Relaxed structures from a DFT study of CO adsorbed on Si-terminated MnP-type RhSi(011) (axes b < a < c) precovered with 3.8 Cl per nm²

They can include metastable forms and reference structures, such as a clean host or a free molecule. Learned potentials proposed many of the starting structures, and made any amorphous part.

A slab (CCl6ORh48Si48), relaxed in rev-vdW-DF2 with the first 48 atoms held:
104
Lattice="13.2151 0 0 -5.5688 11.9845 0 0 0 22.5" pbc="T T F"
Si 12.645 1.027 6
Si 5.431 1.414 6
Si 7.949 4.023 6
Si 0.735 4.41 6
Si 3.253 7.019 6
Si 9.255 7.406 6
Si -1.443 10.016 6
Si 4.559 10.403 6
Rh 10.353 0.718 6.726
Rh 1.421 2.201 6.726
Rh 5.657 3.714 6.726
Rh 9.94 5.197 6.726
Rh 0.961 6.71 6.726
Rh 5.244 8.194 6.726
Rh -3.735 9.707 6.726
Rh 0.548 11.19 6.726
Rh 3.475 0.243 6.992
Rh 7.711 1.756 6.992
Rh -1.221 3.239 6.992
Rh 3.015 4.752 6.992
Rh 7.298 6.235 6.992
Rh -1.681 7.748 6.992
Rh 2.602 9.231 6.992
Rh 6.838 10.744 6.992
Si 3.701 2.543 7.718
Si 9.702 2.93 7.718
Si -0.995 5.539 7.718
Si 5.006 5.926 7.718
Si 7.524 8.535 7.718
Si 0.31 8.922 7.718
Si 2.828 11.531 7.718
Si -4.386 11.918 7.718
Si 0.161 2.173 8.795
Si 6.162 2.559 8.795
Si 8.68 5.169 8.795
Si 1.466 5.556 8.795
Si 3.984 8.165 8.795
Si -3.23 8.552 8.795
Si -0.712 11.161 8.795
Si 5.289 11.548 8.795
Rh 6.848 0.35 9.521
Rh 11.084 1.863 9.521
Rh 2.152 3.346 9.521
Rh 6.388 4.859 9.521
Rh -2.544 6.343 9.521
Rh 1.692 7.856 9.521
Rh 5.975 9.339 9.521
Rh -3.004 10.852 9.521
Rh 4.238 1.396 9.721
Rh 8.431 2.931 9.71
Rh -0.459 4.388 9.712
Rh 8.056 7.385 9.716
Rh -0.952 8.92 9.713
Rh 3.359 10.379 9.715
Rh 7.562 11.922 9.72
Rh 3.756 5.941 9.753
Si 9.116 0.715 10.475
Si 1.942 1.09 10.474
Si 4.407 3.713 10.498
Si 10.46 4.07 10.471
Si -0.275 6.694 10.461
Si 5.758 7.088 10.494
Si 8.237 9.703 10.464
Si 1.071 10.078 10.484
Si 2.305 6.753 11.648
Si 5.664 0.426 11.708
Si 11.657 0.818 11.718
Si 0.977 3.43 11.707
Si 6.958 3.807 11.699
Si 9.461 6.413 11.705
Si 4.784 9.388 11.702
Si -2.378 9.785 11.675
Rh 3.31 0.171 12.219
Rh 7.732 1.58 12.201
Rh -1.38 3.183 12.198
Rh 7.117 6.184 12.197
Rh -1.679 7.563 12.188
Rh 2.436 9.129 12.216
Rh 6.835 10.56 12.212
Rh 3.036 4.555 12.264
Rh 0.704 1.16 12.441
Rh 5.007 2.606 12.444
Rh 9.215 4.138 12.427
Rh 8.841 8.615 12.435
Rh 4.131 11.586 12.425
Rh 0.31 5.612 12.454
Rh -0.15 10.145 12.464
Rh 4.489 7.105 12.676
Si 0.517 7.923 13.036
Si -4.165 10.938 13.032
Si 9.917 1.945 13.26
Si 2.724 2.325 13.276
Si 5.282 4.894 13.327
Si -1.99 5.3 13.259
Si 6.6 8.315 13.294
Si 1.869 11.325 13.258
C 3.717 7.332 14.409
Cl 10.216 1.783 15.308
Cl 2.459 2.437 15.336
Cl 5.7 4.596 15.343
Cl -2.213 5.55 15.31
Cl 1.621 11.446 15.32
Cl 6.644 8.542 15.366
O 3.309 7.46 15.475

A slab (CCl6ORh48Si48), relaxed in rev-vdW-DF2 with the first 48 atoms held:
104
Lattice="13.2151 0 0 -5.5688 11.9845 0 0 0 22.5" pbc="T T F"
Si 12.645 1.027 6
Si 5.431 1.414 6
Si 7.949 4.023 6
Si 0.735 4.41 6
Si 3.253 7.019 6
Si 9.255 7.406 6
Si -1.443 10.016 6
Si 4.559 10.403 6
Rh 10.353 0.718 6.726
Rh 1.421 2.201 6.726
Rh 5.657 3.714 6.726
Rh 9.94 5.197 6.726
Rh 0.961 6.71 6.726
Rh 5.244 8.194 6.726
Rh -3.735 9.707 6.726
Rh 0.548 11.19 6.726
Rh 3.475 0.243 6.992
Rh 7.711 1.756 6.992
Rh -1.221 3.239 6.992
Rh 3.015 4.752 6.992
Rh 7.298 6.235 6.992
Rh -1.681 7.748 6.992
Rh 2.602 9.231 6.992
Rh 6.838 10.744 6.992
Si 3.701 2.543 7.718
Si 9.702 2.93 7.718
Si -0.995 5.539 7.718
Si 5.006 5.926 7.718
Si 7.524 8.535 7.718
Si 0.31 8.922 7.718
Si 2.828 11.531 7.718
Si -4.386 11.918 7.718
Si 0.161 2.173 8.795
Si 6.162 2.559 8.795
Si 8.68 5.169 8.795
Si 1.466 5.556 8.795
Si 3.984 8.165 8.795
Si -3.23 8.552 8.795
Si -0.712 11.161 8.795
Si 5.289 11.548 8.795
Rh 6.848 0.35 9.521
Rh 11.084 1.863 9.521
Rh 2.152 3.346 9.521
Rh 6.388 4.859 9.521
Rh -2.544 6.343 9.521
Rh 1.692 7.856 9.521
Rh 5.975 9.339 9.521
Rh -3.004 10.852 9.521
Rh 4.235 1.392 9.713
Rh 8.446 2.937 9.73
Rh -0.469 4.394 9.723
Rh 3.739 5.923 9.713
Rh -0.957 8.922 9.728
Rh 3.364 10.379 9.708
Rh 7.559 11.919 9.711
Rh 8.035 7.371 9.756
Si 9.113 0.714 10.474
Si 1.93 1.077 10.474
Si 4.421 3.713 10.459
Si 10.442 4.086 10.469
Si -0.266 6.719 10.49
Si 5.743 7.077 10.482
Si 8.235 9.712 10.473
Si 1.074 10.067 10.476
Si 6.948 3.761 11.64
Si 9.483 6.48 11.612
Si 5.66 0.425 11.715
Si 11.648 0.813 11.708
Si 0.885 3.444 11.675
Si 2.281 6.812 11.706
Si 4.783 9.419 11.706
Si -2.431 9.803 11.721
Rh 3.315 0.173 12.2
Rh 7.728 1.579 12.212
Rh -1.44 3.186 12.207
Rh 2.992 4.555 12.184
Rh 2.454 9.164 12.194
Rh 6.846 10.579 12.204
Rh -1.674 7.575 12.252
Rh 5.001 2.624 12.431
Rh 7.199 6.079 12.382
Rh 8.808 8.618 12.434
Rh -0.166 10.125 12.434
Rh 4.123 11.603 12.432
Rh 0.689 1.148 12.462
Rh 0.32 5.637 12.457
Rh 4.555 7.113 12.451
Rh 9.19 4.179 12.579
Si 2.696 2.325 13.041
Si -1.96 5.345 13.067
Si 9.9 1.916 13.291
Si 5.136 4.91 13.283
Si 0.561 7.961 13.268
Si 6.518 8.353 13.268
Si -4.182 10.933 13.261
Si 1.849 11.3 13.27
C 8.116 5.493 14.009
O 8.347 5.543 15.149
Cl 10.245 1.763 15.335
Cl 0.801 7.76 15.323
Cl 6.263 8.531 15.32
Cl -3.857 10.794 15.31
Cl 1.581 11.495 15.32
Cl 5.159 4.748 15.355

A slab (CCl6ORh48Si48), relaxed in rev-vdW-DF2 with the first 48 atoms held:
104
Lattice="13.2151 0 0 -5.5688 11.9845 0 0 0 22.5" pbc="T T F"
Si 12.645 1.027 6
Si 5.431 1.414 6
Si 7.949 4.023 6
Si 0.735 4.41 6
Si 3.253 7.019 6
Si 9.255 7.406 6
Si -1.443 10.016 6
Si 4.559 10.403 6
Rh 10.353 0.718 6.726
Rh 1.421 2.201 6.726
Rh 5.657 3.714 6.726
Rh 9.94 5.197 6.726
Rh 0.961 6.71 6.726
Rh 5.244 8.194 6.726
Rh -3.735 9.707 6.726
Rh 0.548 11.19 6.726
Rh 3.475 0.243 6.992
Rh 7.711 1.756 6.992
Rh -1.221 3.239 6.992
Rh 3.015 4.752 6.992
Rh 7.298 6.235 6.992
Rh -1.681 7.748 6.992
Rh 2.602 9.231 6.992
Rh 6.838 10.744 6.992
Si 3.701 2.543 7.718
Si 9.702 2.93 7.718
Si -0.995 5.539 7.718
Si 5.006 5.926 7.718
Si 7.524 8.535 7.718
Si 0.31 8.922 7.718
Si 2.828 11.531 7.718
Si -4.386 11.918 7.718
Si 0.161 2.173 8.795
Si 6.162 2.559 8.795
Si 8.68 5.169 8.795
Si 1.466 5.556 8.795
Si 3.984 8.165 8.795
Si -3.23 8.552 8.795
Si -0.712 11.161 8.795
Si 5.289 11.548 8.795
Rh 6.848 0.35 9.521
Rh 11.084 1.863 9.521
Rh 2.152 3.346 9.521
Rh 6.388 4.859 9.521
Rh -2.544 6.343 9.521
Rh 1.692 7.856 9.521
Rh 5.975 9.339 9.521
Rh -3.004 10.852 9.521
Rh 4.239 1.409 9.735
Rh -0.457 4.388 9.711
Rh 3.741 5.923 9.718
Rh 8.055 7.388 9.721
Rh -0.961 8.917 9.719
Rh 3.354 10.379 9.704
Rh 7.561 11.918 9.721
Rh 8.431 2.91 9.76
Si 9.126 0.703 10.477
Si 1.94 1.077 10.478
Si 4.435 3.713 10.466
Si 10.465 4.071 10.463
Si -0.267 6.709 10.478
Si 5.76 7.072 10.474
Si 8.249 9.713 10.48
Si 1.06 10.06 10.46
Si 5.61 0.38 11.645
Si 11.652 0.81 11.711
Si 0.971 3.412 11.709
Si 6.962 3.862 11.654
Si 9.439 6.455 11.684
Si 2.274 6.769 11.694
Si 4.729 9.459 11.67
Si -2.434 9.798 11.708
Rh 3.304 0.18 12.212
Rh -1.374 3.167 12.203
Rh 3.067 4.532 12.192
Rh 7.133 6.179 12.236
Rh -1.675 7.552 12.224
Rh 2.426 9.136 12.162
Rh 6.82 10.565 12.218
Rh 0.697 1.136 12.437
Rh 7.596 1.595 12.361
Rh 9.221 4.138 12.436
Rh 0.326 5.601 12.438
Rh 4.52 7.151 12.441
Rh -0.171 10.111 12.432
Rh 5.045 2.602 12.547
Rh 8.824 8.636 12.458
Rh 4.081 11.633 12.452
Si -1.978 5.318 13.044
Si 6.519 8.337 13.056
Si 9.93 1.944 13.253
Si 2.709 2.309 13.296
Si 5.191 4.984 13.296
Si 0.546 7.92 13.259
Si -4.165 10.949 13.268
Si 1.843 11.195 13.298
C 6.635 2.131 13.992
O 6.578 2.272 15.145
Cl 10.218 1.861 15.31
Cl 2.386 2.524 15.335
Cl 0.773 7.675 15.31
Cl -3.949 10.76 15.328
Cl 5.305 5.149 15.364
Cl 1.75 11.186 15.369

A slab (CCl6ORh48Si48), relaxed in rev-vdW-DF2 with the first 48 atoms held:
104
Lattice="13.2151 0 0 -5.5688 11.9845 0 0 0 22.5" pbc="T T F"
Si 12.645 1.027 6
Si 5.431 1.414 6
Si 7.949 4.023 6
Si 0.735 4.41 6
Si 3.253 7.019 6
Si 9.255 7.406 6
Si -1.443 10.016 6
Si 4.559 10.403 6
Rh 10.353 0.718 6.726
Rh 1.421 2.201 6.726
Rh 5.657 3.714 6.726
Rh 9.94 5.197 6.726
Rh 0.961 6.71 6.726
Rh 5.244 8.194 6.726
Rh -3.735 9.707 6.726
Rh 0.548 11.19 6.726
Rh 3.475 0.243 6.992
Rh 7.711 1.756 6.992
Rh -1.221 3.239 6.992
Rh 3.015 4.752 6.992
Rh 7.298 6.235 6.992
Rh -1.681 7.748 6.992
Rh 2.602 9.231 6.992
Rh 6.838 10.744 6.992
Si 3.701 2.543 7.718
Si 9.702 2.93 7.718
Si -0.995 5.539 7.718
Si 5.006 5.926 7.718
Si 7.524 8.535 7.718
Si 0.31 8.922 7.718
Si 2.828 11.531 7.718
Si -4.386 11.918 7.718
Si 0.161 2.173 8.795
Si 6.162 2.559 8.795
Si 8.68 5.169 8.795
Si 1.466 5.556 8.795
Si 3.984 8.165 8.795
Si -3.23 8.552 8.795
Si -0.712 11.161 8.795
Si 5.289 11.548 8.795
Rh 6.848 0.35 9.521
Rh 11.084 1.863 9.521
Rh 2.152 3.346 9.521
Rh 6.388 4.859 9.521
Rh -2.544 6.343 9.521
Rh 1.692 7.856 9.521
Rh 5.975 9.339 9.521
Rh -3.004 10.852 9.521
Rh 4.234 1.389 9.709
Rh 8.448 2.94 9.735
Rh -0.466 4.39 9.729
Rh 3.74 5.918 9.706
Rh -0.957 8.925 9.716
Rh 3.363 10.382 9.723
Rh 7.558 11.915 9.709
Rh 8.042 7.373 9.757
Si 9.115 0.71 10.467
Si 1.939 1.078 10.477
Si 4.417 3.703 10.465
Si 10.448 4.095 10.474
Si -0.276 6.712 10.465
Si 5.749 7.077 10.482
Si 8.242 9.707 10.479
Si 1.07 10.074 10.474
Si 6.935 3.765 11.648
Si 9.523 6.446 11.649
Si 5.638 0.425 11.702
Si 11.685 0.784 11.673
Si 0.932 3.409 11.709
Si 2.333 6.779 11.671
Si 4.793 9.418 11.713
Si -2.429 9.813 11.719
Rh 3.302 0.181 12.201
Rh 7.713 1.584 12.206
Rh -1.441 3.176 12.21
Rh 3.004 4.555 12.165
Rh -1.662 7.587 12.224
Rh 2.452 9.146 12.213
Rh 6.857 10.565 12.21
Rh 0.694 1.142 12.435
Rh 4.985 2.613 12.436
Rh 0.321 5.615 12.428
Rh 7.203 6.071 12.373
Rh 8.825 8.601 12.431
Rh -0.157 10.14 12.446
Rh 4.574 7.114 12.455
Rh 4.124 11.606 12.456
Rh 9.204 4.196 12.579
Si 0.553 7.933 13.041
Si 9.907 1.935 13.069
Si 2.698 2.314 13.273
Si 5.117 4.896 13.302
Si -1.917 5.344 13.283
Si 6.539 8.343 13.271
Si -4.167 10.933 13.273
Si 1.839 11.313 13.254
C 8.078 5.46 14.012
O 8.241 5.461 15.163
Cl 2.379 2.49 15.316
Cl 6.291 8.514 15.324
Cl -3.861 10.726 15.317
Cl 1.616 11.485 15.316
Cl 5.146 4.814 15.373
Cl -1.813 5.472 15.356

A slab (Cl6Rh48Si48), relaxed in rev-vdW-DF2 with the first 48 atoms held:
102
Lattice="13.2151 0 0 -5.5688 11.9845 0 0 0 22.5" pbc="T T F"
Si 12.645 1.027 6
Si 5.431 1.414 6
Si 7.949 4.023 6
Si 0.735 4.41 6
Si 3.253 7.019 6
Si 9.255 7.406 6
Si -1.443 10.016 6
Si 4.559 10.403 6
Rh 10.353 0.718 6.726
Rh 1.421 2.201 6.726
Rh 5.657 3.714 6.726
Rh 9.94 5.197 6.726
Rh 0.961 6.71 6.726
Rh 5.244 8.194 6.726
Rh -3.735 9.707 6.726
Rh 0.548 11.19 6.726
Rh 3.475 0.243 6.992
Rh 7.711 1.756 6.992
Rh -1.221 3.239 6.992
Rh 3.015 4.752 6.992
Rh 7.298 6.235 6.992
Rh -1.681 7.748 6.992
Rh 2.602 9.231 6.992
Rh 6.838 10.744 6.992
Si 3.701 2.543 7.718
Si 9.702 2.93 7.718
Si -0.995 5.539 7.718
Si 5.006 5.926 7.718
Si 7.524 8.535 7.718
Si 0.31 8.922 7.718
Si 2.828 11.531 7.718
Si -4.386 11.918 7.718
Si 0.161 2.173 8.795
Si 6.162 2.559 8.795
Si 8.68 5.169 8.795
Si 1.466 5.556 8.795
Si 3.984 8.165 8.795
Si -3.23 8.552 8.795
Si -0.712 11.161 8.795
Si 5.289 11.548 8.795
Rh 6.848 0.35 9.521
Rh 11.084 1.863 9.521
Rh 2.152 3.346 9.521
Rh 6.388 4.859 9.521
Rh -2.544 6.343 9.521
Rh 1.692 7.856 9.521
Rh 5.975 9.339 9.521
Rh -3.004 10.852 9.521
Rh 4.238 1.395 9.714
Rh 8.434 2.932 9.712
Rh -0.464 4.391 9.716
Rh 3.737 5.927 9.721
Rh 8.056 7.384 9.711
Rh -0.958 8.923 9.723
Rh 3.365 10.38 9.71
Rh 7.561 11.92 9.714
Si 9.114 0.717 10.47
Si 1.935 1.076 10.471
Si 4.428 3.716 10.479
Si 10.449 4.073 10.473
Si -0.27 6.713 10.481
Si 5.76 7.072 10.475
Si 8.24 9.706 10.474
Si 1.071 10.066 10.476
Si 5.669 0.438 11.715
Si 11.665 0.819 11.713
Si 0.926 3.46 11.678
Si 6.971 3.824 11.707
Si 9.435 6.451 11.676
Si 2.266 6.816 11.709
Si 4.785 9.424 11.711
Si -2.433 9.802 11.716
Rh 3.327 0.177 12.199
Rh 7.732 1.592 12.2
Rh -1.381 3.176 12.208
Rh 3.023 4.572 12.225
Rh 7.125 6.184 12.206
Rh -1.683 7.567 12.223
Rh 2.444 9.178 12.202
Rh 6.848 10.579 12.2
Rh 5.022 2.635 12.449
Rh 4.522 7.143 12.435
Rh 8.813 8.626 12.443
Rh -0.169 10.136 12.433
Rh 4.13 11.614 12.429
Rh 0.713 1.152 12.462
Rh 9.227 4.151 12.467
Rh 0.314 5.641 12.461
Si 2.723 2.331 13.046
Si -1.987 5.332 13.06
Si 9.91 1.938 13.267
Si 5.235 4.962 13.266
Si 0.54 7.967 13.263
Si 6.533 8.324 13.275
Si -4.177 10.935 13.265
Si 1.854 11.316 13.265
Cl 10.228 1.837 15.319
Cl 5.461 4.781 15.325
Cl 0.772 7.788 15.322
Cl 6.254 8.543 15.321
Cl -3.855 10.84 15.316
Cl 1.591 11.525 15.313
